## Mn7Si (space group Fm-3m)
DFT (r2SCAN) results
density: 6.036 g/cm³
mean distance to the nearest neighbour: 2.717 Å
lattice constant a: 7.686 Å
mean distance from the Si site to its 12 nearest neighbours: 2.717 Å

## AlAu5NiRu (space group Pmm2)
DFT (r2SCAN) results
density: 15.45 g/cm³
mean distance to the nearest neighbour: 2.729 Å
lattice constant a: 4.555 Å
lattice constant b: 5.728 Å
lattice constant c: 4.826 Å
mean distance from the Au site to its 12 nearest neighbours: 2.820 Å

## AuSb3Sn2 (space group Cm), ordered Cm structure
DFT (r2SCAN) results
density: 6.533 g/cm³
mean distance to the nearest neighbour: 2.750 Å
lattice constant a: 7.948 Å
lattice constant b: 13.77 Å
lattice constant c: 7.888 Å
β of the conventional cell: 109.7 °

## CuFeGa8Rh6 (space group I4/mmm)
DFT-PBEsol results
density: 10.16 g/cm³
mean distance to the nearest neighbour: 2.560 Å
lattice constant a: 4.188 Å
lattice constant c: 24.12 Å
mean distance from the Fe site to its 8 nearest neighbours: 2.540 Å

## C4HfPTa4 (space group I4/mmm)
DFT (r2SCAN) results
density: 13.10 g/cm³
mean distance to the nearest neighbour: 2.200 Å
lattice constant a: 3.288 Å
lattice constant c: 23.01 Å
mean distance from the Ta site to its 6 nearest neighbours: 2.308 Å

## Ag4AlMg3 (space group I4/mmm)
DFT (r2SCAN) results
density: 6.334 g/cm³
mean distance to the nearest neighbour: 2.805 Å
lattice constant a: 4.620 Å
lattice constant c: 13.05 Å
mean distance from the Ag site to its 14 nearest neighbours: 3.016 Å

## Ag6MgTa (space group P4/mmm)
DFT-PBEsol results
density: 10.38 g/cm³
mean distance to the nearest neighbour: 2.875 Å
lattice constant a: 4.068 Å
lattice constant c: 8.244 Å
mean distance from the Ag site to its 12 nearest neighbours: 2.889 Å

## HfSe6VZr (space group R3)
r2SCAN+D3(BJ) results
density: 6.253 g/cm³
mean distance to the nearest neighbour: 2.576 Å
lattice constant a: 6.331 Å
lattice constant c: 18.23 Å
mean distance from the V site to its 6 nearest neighbours: 2.553 Å